Computed values

[CCSD(T)//ωB97X-D3(BJ)] the gas-phase dissociation PS → P + S (remark: not checked against measurements): bond dissociation energy at 0 K = 4.33 eV
[CCSD(T)//ωB97X-D3(BJ)] the gas-phase dissociation CH3Cl → CH3 + Cl (remark: not checked against measurements): bond dissociation energy at 0 K = 3.49 eV
[PBE0-D3(BJ)//ωB97X-D3(BJ)] reaction FeF(CO)4(g) → Fe(CO)4(g) + F(g) (remark: not checked against measurements; a ground state's spin is unsure): bond dissociation energy at 0 K = 3.65 eV
[r2SCAN-D4//ωB97X-D3(BJ)] reaction SnCl(NH2)(g) → Sn(NH2)(g) + Cl(g) (remark: not checked against measurements): bond dissociation energy at 0 K = 4.13 eV
[ωB97M-V//ωB97X-D3(BJ)] reaction CF3CH2CF3(g) → CF3CH2CF2(g) + F(g), parent molecule: 1,1,1,3,3,3-hexafluoropropane (remark: not checked against measurements): bond dissociation energy at 0 K = 5.40 eV
[PBE0-D3(BJ)//ωB97X-D3(BJ)] the gas-phase dissociation MoOI2 → MoOI + I (remark: not checked against measurements): bond dissociation energy at 0 K = 3.15 eV
[B2GP-PLYP-D3(BJ)//ωB97X-D3(BJ)] S–Br bond in gas-phase SBr (remark: not checked against measurements): bond dissociation energy at 0 K = 2.40 eV
[r2SCAN-D4//ωB97X-D3(BJ)] gas-phase dissociation NHEt → NEt + H, parent molecule: ethylaminyl radical (remark: not checked against measurements): bond dissociation energy at 0 K = 3.57 eV
[PBE0-D3(BJ)//ωB97X-D3(BJ)] cleavage of the TiF4–H2O bond in gas-phase TiF4(OH2) (remark: not checked against measurements): bond dissociation energy at 0 K = 0.43 eV
[r2SCAN-D4//ωB97X-D3(BJ)] the gas-phase dissociation PtI3 → PtI2 + I (remark: not checked against measurements; includes a large, rough spin-orbit shift): bond dissociation energy at 0 K = 1.43 eV
[B2GP-PLYP-D3(BJ)//ωB97X-D3(BJ)] gas-phase dissociation TiCp2Cl2 → TiCp2Cl + Cl (remark: not checked against measurements): bond dissociation energy at 0 K = 3.53 eV
[r2SCAN-D4//ωB97X-D3(BJ)] the gas-phase dissociation C2F5CH=CH2 → C2F5 + C2H3, parent molecule: 3,3,4,4,4-pentafluoro-1-butene (remark: not checked against measurements): bond dissociation energy at 0 K = 4.16 eV
[r2SCAN-D4//ωB97X-D3(BJ)] Si–O bond in gas-phase SiO (remark: not checked against measurements): bond dissociation energy at 0 K = 8.04 eV
[ωB97M-V//ωB97X-D3(BJ)] reaction SiHClBr2(g) → SiClBr2(g) + H(g) (remark: not checked against measurements): bond dissociation energy at 0 K = 3.81 eV
[CCSD(T)//ωB97X-D3(BJ)] the gas-phase dissociation C3F6 → CF2CFCF2 + F, parent molecule: hexafluoropropene (remark: not checked against measurements): bond dissociation energy at 0 K = 5.12 eV
[B2GP-PLYP-D3(BJ)//ωB97X-D3(BJ)] cleavage of the Ga(O2CH)–O2CH bond in gas-phase Ga(O2CH)2 (remark: not checked against measurements): bond dissociation energy at 0 K = 2.53 eV
[r2SCAN-D4//ωB97X-D3(BJ)] reaction PbOCl(g) → PbCl(g) + O(g) (remark: not checked against measurements): bond dissociation energy at 0 K = 2.85 eV
[PBE0-D3(BJ)//ωB97X-D3(BJ)] gas-phase dissociation Ta(SiMe3)Cl4 → Ta(SiMe3)Cl3 + Cl (remark: not checked against measurements): bond dissociation energy at 0 K = 3.92 eV
[ωB97M-V//ωB97X-D3(BJ)] the gas-phase dissociation SnH(OMe)3 → SnH(OMe)2 + OCH3 (remark: not checked against measurements): bond dissociation energy at 0 K = 3.22 eV
[r2SCAN-D4//ωB97X-D3(BJ)] gas-phase dissociation Ru(NMe2)2 → Ru(NMe2) + NMe2 (remark: not checked against measurements): bond dissociation energy at 0 K = 2.92 eV
[PBE0-D3(BJ)//ωB97X-D3(BJ)] dissociation of gaseous Sn(SH) into Sn and SH (remark: not checked against measurements; an atom's spin-orbit lowering may be too small): bond dissociation energy at 0 K = 3.02 eV
[PBE0-D3(BJ)//ωB97X-D3(BJ)] gas-phase dissociation Hf(NMe2) → Hf + NMe2 (remark: not checked against measurements; an atom's spin-orbit lowering may be too small): bond dissociation energy at 0 K = 3.88 eV
[PBE0-D3(BJ)//ωB97X-D3(BJ)] gas-phase dissociation CuCl(CNMe) → CuCl + CNMe, CNMe: methyl isocyanide (remark: not checked against measurements): bond dissociation energy at 0 K = 2.31 eV
[r2SCAN-D4//ωB97X-D3(BJ)] gas-phase dissociation ZnEt2(py) → ZnEt2 + pyridine, py: pyridine (remark: not checked against measurements): bond dissociation energy at 0 K = 0.43 eV
[B2GP-PLYP-D3(BJ)//ωB97X-D3(BJ)] gas-phase dissociation V(NEtMe)2 → V(NEtMe) + NEtMe (remark: not checked against measurements): bond dissociation energy at 0 K = 3.33 eV
[B2GP-PLYP-D3(BJ)//ωB97X-D3(BJ)] the gas-phase dissociation SiCl3(OSiH3) → SiCl2(OSiH3) + Cl (remark: not checked against measurements): bond dissociation energy at 0 K = 4.74 eV
[r2SCAN-D4//ωB97X-D3(BJ)] cleavage of the Fe(NO)–NO bond in gas-phase Fe(NO)2 (remark: not checked against measurements; a ground state's spin is unsure): bond dissociation energy at 0 K = 2.82 eV
[B2GP-PLYP-D3(BJ)//ωB97X-D3(BJ)] cleavage of the Be(OH)–OH bond in gas-phase Be(OH)2 (remark: not checked against measurements): bond dissociation energy at 0 K = 5.84 eV
[CCSD(T)//ωB97X-D3(BJ)] gas-phase dissociation nBuOH → nPr + CH2OH, parent molecule: 1-butanol (remark: not checked against measurements): bond dissociation energy at 0 K = 3.65 eV
[ωB97M-V//ωB97X-D3(BJ)] gas-phase dissociation ZrCpMe → ZrCp + CH3 (remark: not checked against measurements; a ground state's spin is unsure): bond dissociation energy at 0 K = 3.11 eV
[ωB97M-V//ωB97X-D3(BJ)] the gas-phase dissociation HNEtMe → CH2NHMe + CH3, parent molecule: ethylmethylamine (remark: not checked against measurements): bond dissociation energy at 0 K = 3.44 eV
[ωB97M-V//ωB97X-D3(BJ)] reaction WI3(g) → WI2(g) + I(g) (remark: not checked against measurements): bond dissociation energy at 0 K = 2.94 eV